Simulation summary

ordered InGaS0.5Te2.5 (space group Cm), (010)-oriented surface, thickness t = 4.2 Å by r²SCAN => electron affinity χ 4.21 eV
K1 Na2 Se4 V1 (space group I-42m), (100)-oriented surface, thickness t = 11.2 Å by PBEsol => electron affinity χ 4.62 eV
Ga1 In2 P2 Sb1 (space group I-4m2), (100)-oriented surface, thickness t = 8.4 Å by PBEsol => electron affinity χ 4.07 eV
Cu2 S2 Se1 Si1 (space group Imm2), (010)-oriented surface, thickness t = 5.5 Å by vdW-DF-cx => electron affinity χ 4.05 eV
ordered MoSe1.75S0.25 (space group R3m), nanosheet, number of layers: 2 by r2SCAN+D3(BJ) (remark: doubtful) => electron affinity χ 3.96 eV
ordered In0.8Al0.2As (space group I-4), (100)-oriented surface, thickness t = 14.2 Å by HSE06 => electron affinity χ 3.53 eV
Hf2 S8 Sn1 Zr1 (space group C2/m), nanosheet, 1L by r2SCAN+D3(BJ) => electron affinity χ 5.53 eV
Ba2 O7 V2 (space group C2/m), (110)-oriented surface, thickness t = 6.2 Å by vdW-DF3-opt2 => electron affinity χ 2.32 eV
Ga5 In1 S4 Se2 (space group Cm), nanosheet, 1L by LAK (remark: doubtful) => electron affinity χ 3.58 eV
Cl2 Cu1 K1, thin film exposing the (11-20) face, ~10 Å thick, indexed on the ordered crystal's axes, outermost K replaced by Cs by HSE06 => electron affinity χ 1.38 eV
half-Heusler TiIrAs (space group F-43m), (110)-oriented surface, thickness t = 8.3 Å by r2SCAN+SOC => electron affinity χ 4.21 eV
Cs2NaTiF6 (space group Fm-3m), (110) surface, 9.3 Å film by LDA => electron affinity χ 2.15 eV
Pb6 S5 Te1 (space group P2/m), (110)-oriented surface, thickness t = 7.3 Å by HSEsol+SOC => electron affinity χ 4.20 eV
I1 Sb1 Zn1 (space group Cmcm), nanosheet, 1L by PBEsol+D3(BJ) => electron affinity χ 3.89 eV
Ag1 Al1 Cd2 Se4 (space group I-42m), (100)-oriented surface, thickness t = 9.0 Å by PBEsol => electron affinity χ 4.73 eV
RbAgO2 (space group C2/c), (100) surface, 16.3 Å film by vdW-DF-C09 => electron affinity χ 4.25 eV
Al3 As1 Sb2 (space group P6_3mc), (10-10)-oriented surface, thickness t = 3.7 Å by PBEsol => electron affinity χ 3.70 eV
Cs2 F4 O2 W1 (space group C2/m), (010)-oriented surface, thickness t = 9.2 Å by r²SCAN => electron affinity χ 3.43 eV
Cu1 H6 Ir1 K2 (space group P-3m1), (11-20)-oriented surface, thickness t = 5.6 Å by PBEsol => electron affinity χ 1.51 eV
Br6 Rb2 Te1 (space group I4/m), (101)-oriented surface, thickness t = 18.6 Å by HSEsol => electron affinity χ 3.72 eV
Pb5Se4Te (space group I4/mmm), (001) surface, 15.4 Å film by LDA => electron affinity χ 4.37 eV
CaS2O6, Sc substituting for Ca in a sheet, 1 in 4 by MS1 => electron affinity χ 2.05 eV
O8 Ru3 Sr2 (space group C2/m), (110)-oriented surface, thickness t = 10.8 Å by HSE06 => electron affinity χ 2.97 eV
Mg1 Pb1 S3 Sn1 (space group P3m1), (11-20)-oriented surface, thickness t = 7.9 Å by SCAN+rVV10 => electron affinity χ 3.33 eV
F2 H1 Na1 (space group Pnnm), (001)-oriented surface, thickness t = 10.3 Å by LDA => electron affinity χ 1.94 eV
Mo1 S1 Te1 (space group Pmmn), nanosheet, number of layers: 2 by sX-LDA => electron affinity χ 4.22 eV
Cs1 In1 P2 Zn1 (space group C2/m), (110)-oriented surface, thickness t = 11.9 Å by LDA => electron affinity χ 2.70 eV
Pb3 S1 Se2 (space group P2_1/m), (010)-oriented surface, thickness t = 8.5 Å by r2SCAN+rVV10 => electron affinity χ 3.35 eV
Bi1 Ca2 Na3 O6 (space group Fddd), (001)-oriented surface, thickness t = 10.0 Å by LDA => electron affinity χ 2.54 eV
As1 Ga4 N2 P1 (space group Cm), (010)-oriented surface, thickness t = 7.1 Å by HSE06 => electron affinity χ 3.97 eV
C1 Sc1 Se1 Y1 (space group P6_3mc), (11-20)-oriented surface, thickness t = 7.2 Å by HSE06 (remark: doubtful: this k-mesh is coarse for a metal) => electron affinity χ 2.50 eV
Cl4 Cs2 Mg1 (space group I4/mmm), (100)-oriented surface, thickness t = 10.1 Å by PBEsol => electron affinity χ 1.41 eV